* Ba₂SrNb₂O₈ (R-3m, No. 166): HSEsol (remark: doubtful: it includes the strain energy of another functional's geometry) formation energy referenced to the R-3m phases of Ba₃Nb₂O₈ and Sr₃Nb₂O₈ 16.65 meV atom⁻¹